First-principles data

Na3Tl3MgI8 (#166) | r2SCAN+rVV10 | E_form: -1.09 eV/atom